Formula & Symmetry & System & Method & Remark & Energy of the cheapest swap of two unlike atoms [eV] \\
\hline
CaSc$_2$O & R-3m & - & r2SCAN meta-GGA & - & 0.10 \\
Ag2ZnIn2S5 & C2221 & elements: metals & r2SCAN meta-GGA & - & 0.16 \\
FeSi-type PtGa & - & - & r2SCAN meta-GGA & - & 2.32 \\
Zn$_3$TeSe$_2$ & Cc & - & r2SCAN+rVV10 & - & 5.05 \\
VReOF$_5$·4H$_2$O & P2$_1$ & - & r2SCAN+U+rVV10 & - & 0.11 \\
Sm$_2$ErSi$_2$ & P4/mbm & - & r2SCAN meta-GGA & - & 0.34 \\
AgAsS & Pnma & - & r2SCAN meta-GGA & - & 2.10 \\
Y$_2$Ir$_2$Ga & Immm & elements: metals & DFT (PBEsol) & - & 1.23 \\
BeCdSi$_2$P$_4$ & I-4 & elements: metals & r2SCAN+rVV10 & - & -0.13 \\
AgInMo2O8 & P2/c & elements: metals & HSE06 hybrid DFT & - & 1.32 \\
Y$_2$Ni$_2$In & P4/mbm & - & r2SCAN meta-GGA & - & 1.76 \\
Ge$_5$Te$_6$ & R-3m & - & r2SCAN meta-GGA & - & 0.75 \\
ScIr$_6$Si$_4$ & P-6m2 & - & r2SCAN meta-GGA & - & 3.39 \\
Sc$_3$MgN & Pm-3m & - & r2SCAN meta-GGA & - & 1.98 \\
ScPd$_5$Sn & P4/mmm & - & r2SCAN meta-GGA & - & 1.66 \\
CaMn$_2$Ge$_2$ & I4/mmm & - & r2SCAN meta-GGA & - & 2.60 \\
FeCo2Al4 & I4/mmm & - & r2SCAN meta-GGA & - & 0.20 \\
B35 CoSn & - & - & r2SCAN meta-GGA & - & 3.48 \\
Ca$_3$Mg$_2$Ni$_{13}$ & R-3m & - & r2SCAN meta-GGA & - & 0.11 \\
Hf$_4$CuN$_2$ & P6$_3$/mmc & elements: metals & r2SCAN meta-GGA & - & 2.89 \\
BaRu$_2$B$_2$ & I4/mmm & - & r2SCAN meta-GGA & - & 3.48 \\
Fe10AlB3 & Fm-3m & - & r2SCAN meta-GGA & - & 0.56 \\
NiIrGa & C2/m & - & r2SCAN meta-GGA & - & 0.25 \\
LiZr$_3$Co$_8$ & R3m & - & r2SCAN meta-GGA & - & -0.49 \\
PbGe$_3$Se$_4$ & Pm & - & r2SCAN+rVV10 & - & -0.25 \\
Y$_3$In & P6$_3$/mmc & - & r2SCAN meta-GGA & - & 1.52 \\
Sn2Te3 & R-3m & - & r2SCAN+rVV10 & - & 1.21 \\
AgCuZnGeTe$_4$ & I-4 & elements: metals & r2SCAN meta-GGA & - & 0.13 \\
Sc$_2$Co$_{21}$B$_6$ & Fm-3m & - & r2SCAN meta-GGA & - & 0.14 \\
CaAl$_3$ & P6$_3$/mmc & - & r2SCAN meta-GGA & - & 2.01 \\
V$_2$Mn$_4$Al$_3$ & P-3m1 & - & r2SCAN meta-GGA & - & 0.15 \\
Fe$_5$B$_2$ & Cmmm & - & r2SCAN meta-GGA & another defect is cheaper & 3.70 \\